Calculations on an O atom (bonded to 1 In, 1 Ga and 2 Zn; to 1 In, 1 Ga and 1 Zn without the defect; 3.18 Å from the defect) at an O vacancy (charge 0; the missing O was bonded to 2 Ga and 1 Zn; nearest metals Zn at 1.4 Å, Ga at 1.6 Å, Ga at 2.6 Å, Ga at 3.2 Å and Zn at 3.5 Å) in a-InGaZnO4 (cooling rate 3 K/ps) with r²SCAN (remark: not checked against measurements; a learned potential made the glass; with the core hole its sign may differ) yield an initial-state O 1s binding-energy shift (relative to its element's mean in the defect-free film) of -0.44 eV and an initial-state O 1s binding-energy shift (relative to the same atom without the defect) of -0.08 eV.
Calculations on an O atom (bonded to 1 In, 1 Ga and 1 Zn; to 2 In, 1 Ga and 1 Zn without the defect; 2.43 Å from the defect) at an O vacancy holding one H (charge -1; as H on metal; the missing O was bonded to 1 In, 1 Ga and 2 Zn; nearest metals In at 1.7 Å, In at 2.1 Å, Zn at 2.2 Å, Ga at 2.7 Å and Zn at 3.2 Å) in a-In–Ga–Zn–O with cation ratio In:Ga:Zn = 1:1:2 with r²SCAN (remark: not checked against measurements; a learned potential made the glass; metals trap two of the electrons, and in HSE06 such forms are almost never as stable as charge +1; includes a lasting rearrangement of the glass; without the cell's charged background, about 0.2 eV higher per unit of positive charge; with the core hole its sign may differ) yield an initial-state O 1s binding-energy shift (relative to its element's mean in the defect-free film) of -0.15 eV and an initial-state O 1s binding-energy shift (relative to the same atom without the defect) of 0.44 eV.